Simulation summary

crystal; space group; method; result
YK3Si2O7; No. 194; HSE06 hybrid DFT; "calculated lowest direct bandgap 5.18 eV; calculated band gap including spin-orbit coupling 5.18 eV"
K3Ac3US8; R-3m; HSE06 hybrid DFT; calculated lowest direct bandgap 2.91 eV